Calculated properties

Si–O hydrolysis (cluster: Si(OH)F2-OSiH3, model for: SiO2, reagent and solvent: water), 3 additional explicit water molecules, pure water, associative mechanism
functional: LC-ωPBE-D3(BJ)/SMD//B3LYP-D4
remark: this method missed its lab check
ΔG of the reactant complex vs. separated reactants (25 °C): 11.2 kJ/mol
Gibbs free energy change at 25 °C from the separated reactants to transition state 1 (Si-O bond-forming step): 29.9 kJ/mol
free-energy difference at 25 °C (first intermediate, an adduct, minus separated reactants): 16.0 kJ/mol
relative free energy at 25 °C of the adduct formed as the second intermediate, with the sum of the isolated reactants set to zero: 30.5 kJ/mol
ΔG‡ for H transfer via TS3 measured from the separated reactants at 25 °C: 34.7 kJ/mol
G(INT3, adduct) − G(separated reactants) at 25 °C: 35.6 kJ/mol

Ge–O hydrolysis of SiGe oxide by liquid water (cluster model: Ge(OH)3-OSiH3), 3 additional explicit water molecules, pure water, associative mechanism
functional: LC-ωPBE-D3(BJ)/SMD//B3LYP-D4
remark: this method missed its lab check
ΔG of the reactant complex vs. separated reactants (25 °C): 16.8 kJ/mol
Gibbs free energy change at 25 °C from the separated reactants to transition state 1 (Ge-O bond-forming step): 31.5 kJ/mol
free-energy difference at 25 °C (first intermediate, an adduct, minus separated reactants): 31.2 kJ/mol
relative free energy at 25 °C of the adduct formed as the second intermediate, with the sum of the isolated reactants set to zero: 54.0 kJ/mol
G(INT3, adduct) − G(separated reactants) at 25 °C: 48.8 kJ/mol
Gibbs free energy change from the separated reactants to the product complex at 25 °C: 25.9 kJ/mol

the aqueous cleavage of the Sc-N bond of Sc(OH)2(H2O)-NHSc(OH)2(H2O) (a cluster model of ScN) by H2O2 (keeping its O-O bond), 3 further explicit waters, etchant at 1 mol/L, a path on which the metal first binds the new group
functional: ωB97M-V/SMD//B3LYP-D4
remark: this method missed its lab check; includes the metal's uptake of water; the metal may hold too few waters; forms with a further bridge, which can be much lower, were left out
ΔG of the reactant complex vs. separated reactants (25 °C): -46.1 kJ/mol
Gibbs free energy change at 25 °C from the separated reactants to transition state 1 (Sc-O bond-forming step): -40.7 kJ/mol
ΔG of the first intermediate (bond unbroken, new non-aqua ligand on the metal) vs. separated reactants at 25 °C: -61.2 kJ/mol
TS2 free energy referenced to the free reactants (H-transfer step, T = 25 °C): -57.8 kJ/mol
ΔG(separated reactants → Int2) at 25 °C, with the bond still intact and a new ligand other than water on the metal: -71.0 kJ/mol
Gibbs free energy of TS3 (Sc-N bond cleavage and H transfer) relative to the separated reactants at 25 °C: -12.4 kJ/mol

the aqueous cleavage of the Si-H bond of Si(GeH3)2(OH)-H (a cluster model of SiGe) by HF2⁻, 3 further explicit waters, etchant at 1 mol/L, associative path
functional: PBE0-D3(BJ)/SMD//B3LYP-D4
remark: this method missed its lab check
ΔG of the reactant complex vs. separated reactants (25 °C): 15.9 kJ/mol
Gibbs free energy change at 25 °C from the separated reactants to transition state 1 (Si-F bond-forming step): 53.1 kJ/mol
Gibbs free energy of the intermediate (adduct) relative to the separated reactants at 25 °C: 39.3 kJ/mol
TS2 free energy referenced to the infinitely separated reactants (Si–H bond rupture and 2-fold H transfer, 25 °C): 64.4 kJ/mol
Gibbs free energy change from the separated reactants to the product complex at 25 °C: -54.7 kJ/mol